Stillinger-Weber (force field) predicts that CdHgSSe in P3m1 (-3% biaxial strain in the (0001) plane) has an energy relative to the unstrained cell of 17.87 meV/atom and a mean in-plane stress, positive in tension of -3.721 GPa.

PET-OMat-S (machine-learned potential) gives SiO2 (silica) in P6_222 ((11-20) plane strained biaxially by +1%) an energy relative to the unstrained cell of 1.845 meV/atom and a mean in-plane stress, positive in tension of 2.100 GPa.

SevenNet-0 (machine-learned potential) predicts that kesterite-type CZTS ([001] axis strained uniaxially by -1.5%) has an energy relative to the unstrained cell of 0.570 meV/atom and a uniaxial stress, positive in tension of -0.580 GPa.

EAM (force field) predicts that PdNiAg2 in Pmmm (+1.6% biaxial strain in the (010) plane, other dimensions held) has an energy relative to the unstrained cell of 6.914 meV/atom and a mean in-plane stress, positive in tension of 4.380 GPa.

optB88-vdW gives Zn2AsBr in R3m (under +0.75% shear between [0001] and [1-100]) an energy relative to the unstrained cell of 0.039 meV/atom and a shear stress of 0.057 GPa.

PBE+rVV10L predicts that Zr3N in R-3c (-0.75% biaxial strain in the (0001) plane) (remark: doubtful: it includes the strain energy of another functional's geometry) has an energy relative to the unstrained cell of 4.837 meV/atom.

PBEsol gives Cs2LuAgI6 in Fm-3m (+1.5% shear strain between [110] and [001]) an energy relative to the unstrained cell of 0.230 meV/atom and a shear stress of 0.118 GPa.

PET-OMat-S (machine-learned potential) predicts that hcp Re in P63/mmc (-0.8% uniaxial strain along [1-100]) has an energy relative to the unstrained cell of 1.099 meV/atom and a uniaxial stress, positive in tension of -2.978 GPa.